Computed values

| crystal | space group | functional | result |
|---|---|---|---|
| Ti$_5$WZn$_2$ | I4/mmm | PET-OMat-S (machine-learned potential) | lowest optical-branch frequency at the BZ center (negative for an imaginary mode) 80.75 1/cm |
| Pd$_3$PtAg$_2$S$_6$ | P$\bar{3}$m1 | TASK | computed energy band gap 1.01 eV |
| RbKAuAs | P2$_1$/m | HSE06 | lowest optical-branch frequency at the BZ center (negative for an imaginary mode) 41.90 1/cm |
| MgGa$_2$ | Fd$\bar{3}$m | PBEsol+SOC | D(E) averaged from about 0.2 eV below to about 0.2 eV above E$_F$ 0.374 states/eV per atom |